## Mg,Nb-codoped polar orthorhombic ZrO2 (Pca2₁) with 6.25% Mg and 12.5% Nb on the cation sites, fully relaxed, single Zr26Nb4Mg2O64 SQS
r2SCAN+rVV10 results
mean Born effective charge on Nb atoms: 6.21 e
mean Born effective charge on Zr atoms: 5.40 e
mean Born effective charge on Mg atoms: 2.42 e
mean Born effective charge on O atoms: -2.66 e